m-hafnium oxide, nitrogen–nitrogen defect pair (N_O–N_O), defect charge +3, O site with CN = 3, C1 point symmetry by PBEsol at r2SCAN's lattice → bond length N-N (at the defect) 1.186 Å
pristine (0001) facet of β-phase Si₃N₄, surface N atom (bonded to N and 2 Si; 0.1 Å below the adsorbate-free surface's top heavy atom) beside reacted O3 (split into O (on Si) and O2 (on N and Si)), surface coverage 0.67 nm⁻² by r2SCAN+rVV10 (remark: the surface is metastable, as it has a lower form; other products may be lower) → bond length N-N 1.27 Å, shortest bond length N-Si 1.85 Å, longest bond length N-Si 2.18 Å
wurtzite GaN (P63mc), interstitial N, charge 0, Cs symmetry by RPBE at r2SCAN's lattice → bond length N-N (at the defect) 1.355 Å